Computed values

Li2YbGeTe4 (I-42m); r2SCAN+rVV10; volume 28.3 Å³ per atom
high-pressure clinoenstatite (MgSiO3); r²SCAN; shear modulus 84 GPa; Young's modulus 205 GPa [lab value: MgSiO3 (perovskite): shear modulus 175 GPa (aggregate average, Brillouin spectroscopy); MgSiO3 (phase not stated): Young's modulus 90 GPa (ceramic)]
CuHfSnO5 (P21); r2SCAN+rVV10; largest atomic moment 0.61 μB; lead of parallel spins over the best other order -40 meV per magnetic atom
Ta4F (Pmmn); the learned potential PET-MAD, at its own relaxed structure and not DFT's; volume in a learned potential, at its own relaxed structure 17.20 Å³ per atom; formation energy in a learned potential, at its own relaxed structures -0.676 eV per atom; energy above rivals in a learned potential, at its own relaxed structures 162 meV per atom